Calculated properties

Task: estimate the BEEF-vdW result for tetragonal Ba$_2$SrGa (P4/mmm, #123).
Answer: density of states within about 0.4 eV of the Fermi energy 1.069 states/eV per atom

Task: estimate the DFT-r2SCAN result for orthorhombic Y$_2$Ni$_2$Ga(1 0 0) surface (Immm, #71) (8.3 Å thick film).
Answer: density of states within about 0.2 eV of the Fermi energy 0.777 states/eV per atom

Task: estimate the DFT-HSE06 result for a neutral zirconium vacancy in monoclinic Tl$_2$ZrSe$_3$ (P2$_1$/m, #11) (simulation box of 24 atoms).
Answer: mean radial shift ⟨Δr⟩ of the defect's first neighbours (negative if inward) 0.335 Å and largest displacement magnitude among host-lattice atoms 1.168 Å

Task: estimate the SOGGA result for a (10-10) slab of KCoCl$_3$ (with a thickness of about 12 Å, orientation given in the ordered crystal's own axes).
Answer: total magnetic moment per atom 0.60 μB/atom

Q: What does r2SCAN+SOC give for monoclinic Pt$_2$Co$_3$Ni$_2$Al$_7$ (P2/m, #10)?
A: The density of states within about 0.4 eV of the Fermi energy is 0.273 states/eV per atom, the highest spin moment of any atom is 1.183 μ_B and the highest atom-resolved orbital moment m$_L$ in absolute value is 0.032 μ_B.

Task: estimate the DFT-r2SCAN result for a neutral hafnium vacancy in orthorhombic HfMoO$_4$ (Cmmm, #65) (simulation box of 24 atoms).
Answer: spin polarization ratio near the Fermi energy 96.90 %, total spin magnetic moment of the cell 4 μ_B and highest spin moment of any atom 0.699 μ_B

Task: estimate the SevenNet-l3i5 (machine-learned potential) result for monoclinic La$_4$B$_2$O$_3$N$_2$ (Cm, #8).
Answer: cell volume per atom 14.6 Å³/atom

Q: What does DFT-PBEsol give for zirconium on the scandium site (next to 10 In and 2 Sc) in triclinic Sc$_3$In$_7$ (P-1, #2) (site fraction 1/9)?
A: The substitutional energy is 0.20 eV.

Q: What does DFT-PBEsol give for rhodium on the silicon site (next to 6 Co and 3 Ti) in trigonal TiCoSi (P31m, #157) (site fraction 1/9)?
A: The substitutional energy is 2.03 eV.

Q: What does DFT-r2SCAN give for orthorhombic ordered In$_{0.8}$Al$_{0.2}$P$_{0.6}$Sb$_{0.4}$ (Imm2, #44)?
A: The electron effective mass m* is 0.07 m_0.

Q: What does DFT-r2SCAN give for palladium on the ruthenium site in tetragonal SrRu$_2$GeP (I4mm, #107) (site fraction 1/10)?
A: The length of lattice vector a is 4.153 Å, the unit cell dimension c is 10.73 Å, the average distance from the impurity site to the 4 nearest atoms is 2.465 Å and the change in average atomic volume is 0.290 %.

Q: What does DFT-PBEsol give for the (11-20) surface of Hf2NiCu3Al2 (P3m1) (8.3 Å film)?
A: The density of states within about 0.2 eV of the Fermi energy is 0.735 states/eV per atom.

Q: What does DFT-r2SCAN give for lead on the indium site (5-fold site) in tetragonal SrMgIn$_3$ (I-4m2, #119) (site fraction 1/15)?
A: The length of lattice vector a is 4.720 Å, the unit cell dimension c is 12.67 Å, the average distance from the impurity site to the 5 nearest atoms is 2.988 Å and the change in average atomic volume is 0.985 %.

Task: estimate the DFT-PBEsol result for rhombohedral Sr$_3$ScCrO$_6$ (R-3c, #167) (remark: not the ground state).
Answer: calculated widest DOS gap near the Fermi level E$_F$ 1.126 eV and calculated gap between the highest occupied and lowest unoccupied levels 1.126 eV

Task: estimate the SCAN result for a neutral aluminum vacancy (next to 8 Al and 4 W) in tetragonal W$_2$RhAl$_5$ (P4/mmm, #123) (simulation box of 32 atoms).
Answer: density of states within about 0.4 eV of the Fermi energy 0.647 states/eV per atom

Q: What does DFT-r2SCAN give for rhombohedral Sr$_2$SbBr(11-20) surface (R-3m, #166) (11.9 Å thick film)?
A: The surface energy per unit area is 0.60 J/m².